Compound & Symmetry & Method & Remark & Result \\
\hline
TiRhAs & Pnma & r2SCAN + spin-orbit coupling & The undoped crystal's own electrons and holes change the coefficient by 10 μV/K or more up to 10²¹ per cm³ at 300 K, up to 10²¹ at 600 K and up to 10²¹ at 900 K, and the second set's often at heavier doping and lower temperature too. Those values hang on the overlap, and on giving electrons and holes the same relaxation time. r2SCAN can close a real gap. HSE06 gives these bands no gap & undoped conductivity σ along lattice vector a divided by scattering time τ at 300 K 24 ×10¹⁸ per Ω m s; undoped conductivity σ along lattice vector a divided by scattering time τ at 600 K 31 ×10¹⁸ per Ω m s; undoped conductivity σ along lattice vector a divided by scattering time τ at 900 K 37 ×10¹⁸ per Ω m s; σb/τ (undoped, 300 K) 18 ×10¹⁸ per Ω m s; σb/τ (undoped, 600 K) 28 ×10¹⁸ per Ω m s; σb/τ (undoped, 900 K) 38 ×10¹⁸ per Ω m s \\
Ag2CuPTe4 & I-4 & HSE06 + spin-orbit coupling & - & relaxation-time-normalized electrical conductivity of the undoped crystal at 300 K 0.0011 ×10¹⁸ per Ω m s; relaxation-time-normalized electrical conductivity of the undoped crystal at 600 K 0.11 ×10¹⁸ per Ω m s; relaxation-time-normalized electrical conductivity of the undoped crystal at 900 K 0.66 ×10¹⁸ per Ω m s \\
alpha-NaFeO2-type SrHfN2 & R-3m & HSE06 + spin-orbit coupling & - & relaxation-time-normalized electrical conductivity of the undoped crystal at 600 K 0.00010 ×10¹⁸ per Ω m s; relaxation-time-normalized electrical conductivity of the undoped crystal at 900 K 0.0077 ×10¹⁸ per Ω m s \\
HfZr2Ni4Sb4 & I-42m & r2SCAN + spin-orbit coupling & The undoped crystal's own electrons and holes change the coefficient by 10 μV/K or more up to 10¹⁸ per cm³ at 600 K and up to 10¹⁹ at 900 K, and the second set's often at heavier doping and lower temperature too. Those values, of which some even have their sign reversed, hang on the gap, and on giving electrons and holes the same relaxation time. HSE06 gives these bands a gap of 0.82 eV & undoped conductivity σ along lattice vector a divided by scattering time τ at 600 K 0.0093 ×10¹⁸ per Ω m s; undoped conductivity σ along lattice vector a divided by scattering time τ at 900 K 0.19 ×10¹⁸ per Ω m s; intrinsic σ/τ along c at 600 K 0.011 ×10¹⁸ per Ω m s; intrinsic σ/τ along c at 900 K 0.25 ×10¹⁸ per Ω m s \\
Ca3Te2S & P-3m1 & HSE06 + spin-orbit coupling & - & undoped conductivity σ along lattice vector a divided by scattering time τ at 900 K 6.2e-05 ×10¹⁸ per Ω m s; intrinsic σ/τ along c at 900 K 3.7e-05 ×10¹⁸ per Ω m s \\
Sc2TiRh5B2 & P4/mbm & r2SCAN + spin-orbit coupling & The undoped crystal's own electrons and holes change the coefficient by 10 μV/K or more up to 10²¹ per cm³ at 300 K, up to 10²¹ at 600 K and up to 10²¹ at 900 K, and the second set's often at heavier doping and lower temperature too. Those values, of which some even have their sign reversed, hang on the overlap, and on giving electrons and holes the same relaxation time. r2SCAN can close a real gap & relaxation-time-normalized electrical conductivity of the undoped crystal at 300 K 230 ×10¹⁸ per Ω m s; relaxation-time-normalized electrical conductivity of the undoped crystal at 600 K 230 ×10¹⁸ per Ω m s; relaxation-time-normalized electrical conductivity of the undoped crystal at 900 K 230 ×10¹⁸ per Ω m s \\
LaPdScSe3 & P21/m & HSE06 + spin-orbit coupling & - & relaxation-time-normalized electrical conductivity of the undoped crystal at 300 K 0.025 ×10¹⁸ per Ω m s; relaxation-time-normalized electrical conductivity of the undoped crystal at 600 K 0.51 ×10¹⁸ per Ω m s; relaxation-time-normalized electrical conductivity of the undoped crystal at 900 K 1.7 ×10¹⁸ per Ω m s \\
La2CuSbS5 & Ima2 & r2SCAN + spin-orbit coupling & - & undoped conductivity σ along lattice vector a divided by scattering time τ at 900 K 0.00053 ×10¹⁸ per Ω m s; σb/τ (undoped, 900 K) 0.00022 ×10¹⁸ per Ω m s; intrinsic σ/τ along c at 900 K 7.6e-05 ×10¹⁸ per Ω m s \\
WMoS4 & P-3m1 & HSE06 + spin-orbit coupling & - & relaxation-time-normalized electrical conductivity of the undoped crystal at 900 K 0.0020 ×10¹⁸ per Ω m s \\
AgZnGaS3 & Cm & r2SCAN + spin-orbit coupling & - & relaxation-time-normalized electrical conductivity of the undoped crystal at 900 K 0.0031 ×10¹⁸ per Ω m s \\
LaAg2BiO2Se2 & P4mm & r2SCAN + spin-orbit coupling & The undoped crystal's own electrons and holes change the coefficient by 10 μV/K or more up to 10¹⁸ per cm³ at 600 K and up to 10²⁰ at 900 K, and the second set's often at heavier doping and lower temperature too. Those values, of which some even have their sign reversed, hang on the gap, and on giving electrons and holes the same relaxation time. r2SCAN usually makes a gap too narrow. HSE06 gives these bands a gap of 0.92 eV & undoped conductivity σ along lattice vector a divided by scattering time τ at 300 K 9.6e-05 ×10¹⁸ per Ω m s; undoped conductivity σ along lattice vector a divided by scattering time τ at 600 K 0.062 ×10¹⁸ per Ω m s; undoped conductivity σ along lattice vector a divided by scattering time τ at 900 K 0.64 ×10¹⁸ per Ω m s; intrinsic σ/τ along c at 300 K 2.3e-05 ×10¹⁸ per Ω m s; intrinsic σ/τ along c at 600 K 0.015 ×10¹⁸ per Ω m s; intrinsic σ/τ along c at 900 K 0.14 ×10¹⁸ per Ω m s \\
YBiS3 & P21/m & r2SCAN + spin-orbit coupling & - & relaxation-time-normalized electrical conductivity of the undoped crystal at 900 K 0.00070 ×10¹⁸ per Ω m s \\
AgAlGeTe4 & I-4 & r2SCAN + spin-orbit coupling & The undoped crystal's own electrons and holes change the coefficient by 10 μV/K or more up to 10¹⁸ per cm³ at 600 K and up to 10¹⁹ at 900 K, and the second set's often at heavier doping and lower temperature too. Those values hang on the gap, and on giving electrons and holes the same relaxation time. r2SCAN usually makes a gap too narrow. HSE06 gives these bands a gap of 0.88 eV & relaxation-time-normalized electrical conductivity of the undoped crystal at 300 K 6.2e-05 ×10¹⁸ per Ω m s; relaxation-time-normalized electrical conductivity of the undoped crystal at 600 K 0.020 ×10¹⁸ per Ω m s; relaxation-time-normalized electrical conductivity of the undoped crystal at 900 K 0.20 ×10¹⁸ per Ω m s \\
CuPtAsS2 & Cmc21 & HSE06 + spin-orbit coupling & - & undoped conductivity σ along lattice vector a divided by scattering time τ at 300 K 0.00052 ×10¹⁸ per Ω m s; undoped conductivity σ along lattice vector a divided by scattering time τ at 600 K 0.096 ×10¹⁸ per Ω m s; undoped conductivity σ along lattice vector a divided by scattering time τ at 900 K 0.75 ×10¹⁸ per Ω m s; σb/τ (undoped, 300 K) 0.00027 ×10¹⁸ per Ω m s; σb/τ (undoped, 600 K) 0.049 ×10¹⁸ per Ω m s; σb/τ (undoped, 900 K) 0.37 ×10¹⁸ per Ω m s \\
Ag2InGaTe4 & I-4 & HSE06 + spin-orbit coupling & - & undoped conductivity σ along lattice vector a divided by scattering time τ at 600 K 0.00031 ×10¹⁸ per Ω m s; undoped conductivity σ along lattice vector a divided by scattering time τ at 900 K 0.012 ×10¹⁸ per Ω m s; intrinsic σ/τ along c at 600 K 0.00032 ×10¹⁸ per Ω m s; intrinsic σ/τ along c at 900 K 0.012 ×10¹⁸ per Ω m s \\
Ag2InGaSe4 & I-4 & HSE06 + spin-orbit coupling & - & undoped conductivity σ along lattice vector a divided by scattering time τ at 600 K 4.7e-05 ×10¹⁸ per Ω m s; undoped conductivity σ along lattice vector a divided by scattering time τ at 900 K 0.0040 ×10¹⁸ per Ω m s; intrinsic σ/τ along c at 600 K 5e-05 ×10¹⁸ per Ω m s; intrinsic σ/τ along c at 900 K 0.0042 ×10¹⁸ per Ω m s \\
BaMg5Si3 & Cmcm & r2SCAN + spin-orbit coupling & The undoped crystal's own electrons and holes change the coefficient by 10 μV/K or more up to 10¹⁹ per cm³ at 300 K, up to 10²⁰ at 600 K and up to 10²⁰ at 900 K, and the second set's often at heavier doping and lower temperature too. Those values, of which some even have their sign reversed, hang on the overlap, and on giving electrons and holes the same relaxation time. r2SCAN can close a real gap. HSE06 gives these bands a gap of 0.07 eV & undoped conductivity σ along lattice vector a divided by scattering time τ at 300 K 2.5 ×10¹⁸ per Ω m s; undoped conductivity σ along lattice vector a divided by scattering time τ at 600 K 8.0 ×10¹⁸ per Ω m s; undoped conductivity σ along lattice vector a divided by scattering time τ at 900 K 16 ×10¹⁸ per Ω m s; σb/τ (undoped, 300 K) 4.9 ×10¹⁸ per Ω m s; σb/τ (undoped, 600 K) 11 ×10¹⁸ per Ω m s; σb/τ (undoped, 900 K) 18 ×10¹⁸ per Ω m s \\
AgBiZnO4 & Imma & r2SCAN + spin-orbit coupling & The undoped crystal's own electrons and holes change the coefficient by 10 μV/K or more up to 10²¹ per cm³ at 300 K, up to 10²¹ at 600 K and up to 10²¹ at 900 K, and the second set's often at heavier doping and lower temperature too. Those values, of which some even have their sign reversed, hang on the overlap, and on giving electrons and holes the same relaxation time. r2SCAN can close a real gap. HSE06 gives these bands a gap of 0.37 eV; The holes are so heavy that they may hop rather than move in bands, which the calculation assumes & intrinsic σ/τ along c at 300 K 7.3 ×10¹⁸ per Ω m s; intrinsic σ/τ along c at 600 K 13 ×10¹⁸ per Ω m s; intrinsic σ/τ along c at 900 K 19 ×10¹⁸ per Ω m s \\
rhombohedral Bi2Se3 & R-3m & r2SCAN + spin-orbit coupling & The undoped crystal's own electrons and holes change the coefficient by 10 μV/K or more up to 10¹⁸ per cm³ at 300 K, up to 10¹⁹ at 600 K and up to 10²⁰ at 900 K, and the second set's often at heavier doping and lower temperature too. Those values, of which some even have their sign reversed, hang on the gap, and on giving electrons and holes the same relaxation time. r2SCAN usually makes a gap too narrow. HSE06 gives these bands a gap of 0.09 eV & relaxation-time-normalized electrical conductivity of the undoped crystal at 300 K 0.18 ×10¹⁸ per Ω m s; relaxation-time-normalized electrical conductivity of the undoped crystal at 600 K 0.99 ×10¹⁸ per Ω m s; relaxation-time-normalized electrical conductivity of the undoped crystal at 900 K 2.7 ×10¹⁸ per Ω m s \\
MgB2C2 & Cmce & r2SCAN + spin-orbit coupling & The undoped crystal's own electrons and holes change the coefficient by 10 μV/K or more up to 10¹⁸ per cm³ at 900 K, and the second set's often at heavier doping and lower temperature too. Those values hang on the gap, and on giving electrons and holes the same relaxation time. r2SCAN usually makes a gap too narrow. HSE06 gives these bands a gap of 1.85 eV & relaxation-time-normalized electrical conductivity of the undoped crystal at 600 K 5e-05 ×10¹⁸ per Ω m s; relaxation-time-normalized electrical conductivity of the undoped crystal at 900 K 0.0069 ×10¹⁸ per Ω m s \\
HgCd2Te2Se & Cmc21 & r2SCAN + spin-orbit coupling & The undoped crystal's own electrons and holes change the coefficient by 10 μV/K or more up to 10¹⁸ per cm³ at 600 K and up to 10¹⁹ at 900 K, and the second set's often at heavier doping and lower temperature too. Those values, of which some even have their sign reversed, hang on the gap, and on giving electrons and holes the same relaxation time. r2SCAN usually makes a gap too narrow. HSE06 gives these bands a gap of 0.78 eV & relaxation-time-normalized electrical conductivity of the undoped crystal at 300 K 0.00024 ×10¹⁸ per Ω m s; relaxation-time-normalized electrical conductivity of the undoped crystal at 600 K 0.046 ×10¹⁸ per Ω m s; relaxation-time-normalized electrical conductivity of the undoped crystal at 900 K 0.32 ×10¹⁸ per Ω m s \\
CdAlAsSe & R3m & r2SCAN + spin-orbit coupling & - & undoped conductivity σ along lattice vector a divided by scattering time τ at 900 K 0.00024 ×10¹⁸ per Ω m s; intrinsic σ/τ along c at 900 K 0.00026 ×10¹⁸ per Ω m s \\
silver tetraiodomercurate(II) (Ag2HgI4) & I-4 & r2SCAN + spin-orbit coupling & - & relaxation-time-normalized electrical conductivity of the undoped crystal at 900 K 0.0011 ×10¹⁸ per Ω m s \\
Au2P3 & C2/m & r2SCAN + spin-orbit coupling & The undoped crystal's own electrons and holes change the coefficient by 10 μV/K or more up to 10²⁰ per cm³ at 300 K, up to 10²⁰ at 600 K and up to 10²⁰ at 900 K, and the second set's often at heavier doping and lower temperature too. Those values hang on the overlap, and on giving electrons and holes the same relaxation time. r2SCAN can close a real gap. HSE06 gives these bands no gap & smallest principal value of intrinsic σ/τ at 300 K 3.7 ×10¹⁸ per Ω m s; smallest principal value of intrinsic σ/τ at 600 K 4.4 ×10¹⁸ per Ω m s; smallest principal value of intrinsic σ/τ at 900 K 5.8 ×10¹⁸ per Ω m s \\
RhSnSbO6 & P42nm & r2SCAN + spin-orbit coupling & The undoped crystal's own electrons and holes change the coefficient by 10 μV/K or more up to 10¹⁸ per cm³ at 900 K, and the second set's often at heavier doping and lower temperature too. Those values hang on the gap, and on giving electrons and holes the same relaxation time. r2SCAN usually makes a gap too narrow. HSE06 gives these bands a gap of 2.64 eV; The holes are so heavy that they may hop rather than move in bands, which the calculation assumes & undoped conductivity σ along lattice vector a divided by scattering time τ at 900 K 0.0078 ×10¹⁸ per Ω m s; intrinsic σ/τ along c at 900 K 0.0042 ×10¹⁸ per Ω m s \\
SmAgPb & P63mc & HSE06 & - & undoped conductivity σ along lattice vector a divided by scattering time τ at 300 K 83 ×10¹⁸ per Ω m s; undoped conductivity σ along lattice vector a divided by scattering time τ at 600 K 83 ×10¹⁸ per Ω m s; undoped conductivity σ along lattice vector a divided by scattering time τ at 900 K 83 ×10¹⁸ per Ω m s; intrinsic σ/τ along c at 300 K 32 ×10¹⁸ per Ω m s; intrinsic σ/τ along c at 600 K 34 ×10¹⁸ per Ω m s; intrinsic σ/τ along c at 900 K 36 ×10¹⁸ per Ω m s \\
AgAuTe & C2/m & r2SCAN + spin-orbit coupling & The undoped crystal's own electrons and holes change the coefficient by 10 μV/K or more up to 10²¹ per cm³ at 300 K, up to 10²¹ at 600 K and up to 10²¹ at 900 K, and the second set's often at heavier doping and lower temperature too. Those values hang on the overlap, and on giving electrons and holes the same relaxation time. r2SCAN can close a real gap. HSE06 gives these bands no gap & smallest principal value of intrinsic σ/τ at 300 K 71 ×10¹⁸ per Ω m s; smallest principal value of intrinsic σ/τ at 600 K 72 ×10¹⁸ per Ω m s; smallest principal value of intrinsic σ/τ at 900 K 74 ×10¹⁸ per Ω m s \\
YAg2SbS4 & P2/m & r2SCAN + spin-orbit coupling & The undoped crystal's own electrons and holes change the coefficient by 10 μV/K or more up to 10¹⁸ per cm³ at 600 K and up to 10¹⁹ at 900 K, and the second set's often at heavier doping and lower temperature too. Those values hang on the gap, and on giving electrons and holes the same relaxation time. r2SCAN usually makes a gap too narrow. HSE06 gives these bands a gap of 0.79 eV & relaxation-time-normalized electrical conductivity of the undoped crystal at 300 K 0.00015 ×10¹⁸ per Ω m s; relaxation-time-normalized electrical conductivity of the undoped crystal at 600 K 0.050 ×10¹⁸ per Ω m s; relaxation-time-normalized electrical conductivity of the undoped crystal at 900 K 0.53 ×10¹⁸ per Ω m s \\
Cd4Te3Se & R3m & r2SCAN + spin-orbit coupling & The undoped crystal's own electrons and holes change the coefficient by 10 μV/K or more up to 10¹⁹ per cm³ at 900 K, and the second set's often at heavier doping and lower temperature too. Those values hang on the gap, and on giving electrons and holes the same relaxation time. r2SCAN usually makes a gap too narrow. HSE06 gives these bands a gap of 0.91 eV & relaxation-time-normalized electrical conductivity of the undoped crystal at 300 K 1.6e-05 ×10¹⁸ per Ω m s; relaxation-time-normalized electrical conductivity of the undoped crystal at 600 K 0.010 ×10¹⁸ per Ω m s; relaxation-time-normalized electrical conductivity of the undoped crystal at 900 K 0.11 ×10¹⁸ per Ω m s \\
In3SbS6 & P21/m & r2SCAN + spin-orbit coupling & - & relaxation-time-normalized electrical conductivity of the undoped crystal along its most conductive axis at 900 K 0.00027 ×10¹⁸ per Ω m s; electrical conductivity divided by relaxation time (undoped, second-best conducting axis, 900 K) 9.4e-05 ×10¹⁸ per Ω m s; smallest principal value of intrinsic σ/τ at 900 K 8.9e-05 ×10¹⁸ per Ω m s \\
CuInTeS & R3m & HSE06 + spin-orbit coupling & - & undoped conductivity σ along lattice vector a divided by scattering time τ at 300 K 46 ×10¹⁸ per Ω m s; undoped conductivity σ along lattice vector a divided by scattering time τ at 600 K 47 ×10¹⁸ per Ω m s; undoped conductivity σ along lattice vector a divided by scattering time τ at 900 K 51 ×10¹⁸ per Ω m s; intrinsic σ/τ along c at 300 K 23 ×10¹⁸ per Ω m s; intrinsic σ/τ along c at 600 K 24 ×10¹⁸ per Ω m s; intrinsic σ/τ along c at 900 K 26 ×10¹⁸ per Ω m s \\
La3Si3Cl2 & C2/m & r2SCAN + spin-orbit coupling & The undoped crystal's own electrons and holes change the coefficient by 10 μV/K or more up to 10²¹ per cm³ at 300 K, up to 10²¹ at 600 K and up to 10²¹ at 900 K, and the second set's often at heavier doping and lower temperature too. Those values, of which some even have their sign reversed, hang on the overlap, and on giving electrons and holes the same relaxation time. r2SCAN can close a real gap. HSE06 gives these bands no gap & relaxation-time-normalized electrical conductivity of the undoped crystal at 300 K 69 ×10¹⁸ per Ω m s; relaxation-time-normalized electrical conductivity of the undoped crystal at 600 K 68 ×10¹⁸ per Ω m s; relaxation-time-normalized electrical conductivity of the undoped crystal at 900 K 67 ×10¹⁸ per Ω m s \\